RPBE//rev-vdW-DF2 predicts that Si3H8* → SiH3SiHSiH3* + H* on I-precovered, Si-terminated Mo3Si(110) (5.9 I/nm²) (surface cell area 1.35 nm²) (remark: not checked against measurements; it may split as it lands; an adsorbate has partly split) has a reaction energy relative to isolated adsorbed species, without coadsorbate interactions of 1.89 eV.